Simulation summary

θ-Al2O3 (C2/m), Hf on Al's site next to a vacancy of Al, charge 0, spin 1, on the Al site with 4 O at a mean 1.77 Å and the Al site with 4 O at a mean 1.77 Å, about Cs symmetry, nucleus: Al with 4 O at 1.75 to 1.79 Å, 3.19 Å from the atom with the most spin, mean of 2 alike by DD-PBE0 on HSE06 geometries (remark: the ground state is unsure) => ²⁷Al nuclear quadrupole coupling constant (NQCC) 5.58 MHz, Voronoi atomic spin population ρ -0.001 electrons
wurtzite AlN, vacancy–Hf defect pair (V(Al)–Hf(Al)), charge -1, spin 1/2, about C1 symmetry, nucleus: Al with 4 N at 1.87 to 1.89 Å, 1.87 Å from the atom with the most spin by PBEsol on HSE06 geometries (remark: the sign means little, as η is near 1) => ²⁷Al nuclear quadrupole coupling constant (NQCC) 3.14 MHz